Q: What does CHGNet 0.3.0 (machine-learned potential) give for KYS2 (R-3m) (on the lattice of KLaS2)?
A: The shear modulus (VRH average) is 9.21 GPa, the Young's modulus (Voigt–Reuss–Hill average) is 23.60 GPa, the C11 is 40.69 GPa, the C12 is 14.56 GPa, the C13 is 8.39 GPa and the C33 is 24.59 GPa.

Q: What does optB88-vdW give for TiW2Mo4Al (R-3m, no. 166) (100% unlike-species pairs, R-3m ordering)?
A: The D(E) averaged from about 0.4 eV below to about 0.4 eV above EF is 0.809 states/eV per atom.

Q: What does N12 give for In2Ga4Te3S3 (Cm) (+2.25% shear strain between [010] and [001])?
A: The theoretical bandgap energy is 1.20 eV.

Task: estimate the HLE17 result for Sc5Bi4S (I4/mmm) (on the lattice of Sc5Sb4S).
Answer: theoretical bandgap energy 0.00 eV